First-principles data

compound  space group  functional  computed E_gap [eV]
LaMgIrGe2  I-4m2  HSE06  0.0